DFT results

* β-gallium oxide, substitutional iron impurity at the gallium site, octahedrally coordinated Ga site, +1 charge state, spin with 2 unpaired electrons, without carrier scattering, averaged over crystal directions: HSE06 (partly with r²SCAN force constants) + T-matrix and Boltzmann transport (remark: the same calculation in r2SCAN missed its lab check on dopants that give free carriers; the defect's scattering is probably a little low; leaves out scattering by the defect's spin or reorientation; the change in the bonds probably reaches beyond the atoms calculated) threshold defect concentration (lowering the lattice thermal conductivity at 300 K by 10%) 2.3e+20 cm⁻³